Computed values

Crystal	Space group	Theory	Result
tetragonal Hf3Ge2	#127	r²SCAN	average Bader charge of Hf 1.13 e; average Bader charge of Ge -1.69 e
monoclinic Y3Ni3Ga8	#8	r²SCAN	average Bader charge of Y 1.66 e; average Bader charge of Ni -0.82 e; average Bader charge of Ga -0.31 e
tetragonal Sr6N2Te3	#139	r2SCAN+rVV10	average Bader charge of Sr 1.42 e; average Bader charge of N -1.98 e; average Bader charge of Te -1.52 e
cubic neodymium nitride	#225	r²SCAN	average Bader charge of Nd 1.84 e; average Bader charge of N -1.84 e
rhombohedral K3Ce3TiS8	#166	r2SCAN+rVV10	average Bader charge of K 0.81 e; average Bader charge of Ce 1.88 e; average Bader charge of Ti 1.91 e; average Bader charge of S -1.25 e
trigonal MoMn3Ga2C2	#156	r²SCAN	average Bader charge of Mo 0.80 e; average Bader charge of Mn 0.84 e; average Bader charge of Ga -0.26 e; average Bader charge of C -1.39 e
orthorhombic MgTi5Rh6	#71	r²SCAN	average Bader charge of Mg 1.59 e; average Bader charge of Ti 1.48 e; average Bader charge of Rh -1.49 e
SrCaAl2	Cmcm	r²SCAN	average Bader charge of Sr 1.18 e; average Bader charge of Ca 0.76 e; average Bader charge of Al -0.97 e
tetragonal NiRh2Pt	#119	r²SCAN	average Bader charge of Ni 0.35 e; average Bader charge of Rh 0.03 e; average Bader charge of Pt -0.41 e
orthorhombic AmP2O7	#29	r²SCAN	average Bader charge of Am 2.62 e; average Bader charge of P 3.90 e; average Bader charge of O -1.49 e
cubic Pu3F8	#221	r2SCAN+U	average Bader charge of Pu 2.15 e; average Bader charge of F -0.81 e
monoclinic RbGdP4O12	#14	r²SCAN	average Bader charge of Rb 0.91 e; average Bader charge of Gd 2.36 e; average Bader charge of P 3.87 e; average Bader charge of O -1.56 e
C13H9N5O5Zn	C2/c	r2SCAN+rVV10	average Bader charge of Zn 1.41 e; average Bader charge of C 0.48 e; average Bader charge of O -0.86 e; average Bader charge of N -0.89 e; average Bader charge of H 0.13 e
tetragonal SrMgBi2	#129	r2SCAN+rVV10	average Bader charge of Sr 1.39 e; average Bader charge of Mg 1.50 e; average Bader charge of Bi -1.45 e
CuV2(PO4)3	C2	r2SCAN+U	average Bader charge of Cu 1.16 e; average Bader charge of V 2.27 e; average Bader charge of P 3.90 e; average Bader charge of O -1.45 e
rhombohedral BaGeF	#166	r²SCAN	average Bader charge of Ba 1.49 e; average Bader charge of Ge -0.62 e; average Bader charge of F -0.87 e
monoclinic Y4Al2S	#12	r²SCAN	average Bader charge of Y 1.33 e; average Bader charge of Al -1.78 e; average Bader charge of S -1.77 e
monoclinic Ca8Pd2Ga	#8	r²SCAN	average Bader charge of Ca 1.14 e; average Bader charge of Pd -3.15 e; average Bader charge of Ga -2.84 e
monoclinic C14H12N4PbS2	#7	r2SCAN+rVV10	average Bader charge of Pb 1.36 e; average Bader charge of C 0.21 e; average Bader charge of N -1.38 e; average Bader charge of H 0.06 e; average Bader charge of S 0.19 e
orthorhombic Sc6Ge5	#72	r²SCAN	average Bader charge of Sc 1.50 e; average Bader charge of Ge -1.80 e
tetragonal MoPd5Cu4	#123	r²SCAN	average Bader charge of Mo 0.74 e; average Bader charge of Pd -0.33 e; average Bader charge of Cu 0.23 e
monoclinic magnesium tungstate	#15	r²SCAN	average Bader charge of Mg 1.79 e; average Bader charge of W 3.11 e; average Bader charge of O -1.22 e
tetragonal ZnRuSbO6	#102	r²SCAN	average Bader charge of Zn 1.45 e; average Bader charge of Ru 2.20 e; average Bader charge of Sb 3.08 e; average Bader charge of O -1.12 e
monoclinic Na4RuN3	#9	r²SCAN	average Bader charge of Na 0.84 e; average Bader charge of Ru 0.84 e; average Bader charge of N -1.40 e
rhombohedral PdSeF6	#148	r²SCAN	average Bader charge of Pd 1.38 e; average Bader charge of Se 2.39 e; average Bader charge of F -0.63 e
orthorhombic CaMnOSe	#36	r²SCAN	average Bader charge of Ca 1.54 e; average Bader charge of Mn 1.25 e; average Bader charge of O -1.43 e; average Bader charge of Se -1.37 e
Na2(SH)Br	P21/m	r²SCAN	average Bader charge of Na 0.87 e; average Bader charge of H -0.11 e; average Bader charge of S -0.76 e; average Bader charge of Br -0.87 e
tetragonal Ag2CuGaSe4	#82	r²SCAN	average Bader charge of Ag 0.36 e; average Bader charge of Cu 0.51 e; average Bader charge of Ga 1.05 e; average Bader charge of Se -0.57 e
orthorhombic Hf2TaNbGe2	#71	r²SCAN	average Bader charge of Hf 1.39 e; average Bader charge of Ta 0.34 e; average Bader charge of Nb 0.38 e; average Bader charge of Ge -1.76 e
hexagonal CsBaSb	#194	r2SCAN+rVV10	average Bader charge of Cs 0.62 e; average Bader charge of Ba 1.26 e; average Bader charge of Sb -1.87 e
tetragonal TiRh6Ga	#123	r²SCAN	average Bader charge of Ti 1.57 e; average Bader charge of Rh -0.38 e; average Bader charge of Ga 0.68 e
rhombohedral GaCrTi3Se8	#160	r²SCAN	average Bader charge of Ga 1.09 e; average Bader charge of Cr 1.26 e; average Bader charge of Ti 1.64 e; average Bader charge of Se -0.91 e